At the r²SCAN+U level, Cu$_{3}$Sr$_{2}$O$_{5}$ [Cmmm] shows a calculated Kane energy of the transition across the least direct gap of 0.22 eV, a calculated height of the onset of absorption above the band gap of 0.40 eV, a birefringence at 589 nm of 1.956 and a refractive index at 589 nm of 3.14.
According to DFT-r2SCAN, Ga$_{2}$Cd$_{3}$Ge$_{3}$O$_{12}$ [Ia-3d] has a calculated Kane energy of the transition across the least direct gap of 0.00 eV.
At the r²SCAN+rVV10 level, SrBa$_{2}$Sb$_{2}$ [P2$_{1}$/c] shows a calculated Kane energy of the transition across the least direct gap of 0.91 eV.
At the DFT-r2SCAN level, Ag2CuAsO4 [P1] shows a calculated Kane energy of the transition across the least direct gap of 0.27 eV.
According to DFT-r2SCAN, MoTe2 [P63/mmc] has a calculated Kane energy of the transition across the least direct gap of 0.67 eV.
In the lab, MnWO4 (P2/c) shows a size of the birefringence of 0.13 (hübnerite, single crystal, at 589 nm) and a refractive index of 2.22 (huebnerite, at 589 nm). According to r²SCAN+U, wolframite-type manganese tungsten oxide has a calculated Kane energy of the transition across the least direct gap of 0.18 eV, a calculated height of the onset of absorption above the band gap of 0.12 eV, a birefringence at 589 nm of 0.272 and a refractive index at 589 nm of 2.54.
At the DFT-r2SCAN level, ZnIn2Se4 [I-4] shows a calculated Kane energy of the transition across the least direct gap of 6.66 eV.
According to DFT-r2SCAN, galena (PbS) [Fm-3m] (gap: HSE06, wavelength: 248, thickness: 500) has a calculated Kane energy of the transition across the least direct gap of 0.90 eV.
According to DFT-r2SCAN, MoTeSe [P-3m1] has a calculated Kane energy of the transition across the least direct gap of 1.60 eV.
According to r²SCAN+U, ZnCo3Fe8O16 [P1] has a calculated Kane energy of the transition across the least direct gap of 0.00 eV, a calculated height of the onset of absorption above the band gap of 0.45 eV, a birefringence at 589 nm of 0.177 and a refractive index at 589 nm of 2.77.
At the DFT-r2SCAN level, Y2Te4O11 [C2/c] (gap: HSE06, wavelength: 589, thickness: 500) shows a calculated Kane energy of the transition across the least direct gap of 0.31 eV.
According to r²SCAN+rVV10, Ti$_{2}$BaO$_{5}$ [C2] (gap: HSE06, wavelength: 589, thickness: 500) has a calculated Kane energy of the transition across the least direct gap of 0.05 eV.